DFT results

HfSn3Se8, atomically thin sheet by PBE → E_vac − E_CBM 5.65 eV
CdSiCTe (P3m1), (11-20) surface, film thickness 5.8 Å by PBEsol → E_vac − E_CBM 4.52 eV
BeZn2S3 (P3m1), (11-20) surface, 7.3 Å film by LAK → E_vac − E_CBM 2.80 eV
LiOH, sheet by HSE06@PBE → E_vac − E_CBM 0.98 eV
ordered AlSe0.5S0.5, atomically thin sheet by HSEsol → E_vac − E_CBM 3.86 eV
cadmium selenide (CdSe), film with its surfaces parallel to the (110) planes, roughly 8 Å in thickness, outermost Se sites occupied by S by PBE → E_vac − E_CBM 4.90 eV
alpha-hafnium nitride bromide, atomically thin sheet, 2L by PBE+D3(BJ) → E_vac − E_CBM 3.96 eV
MgZn3S2Se2 (P3m1), (11-20) surface, 4.0 Å film by PBE → E_vac − E_CBM 3.28 eV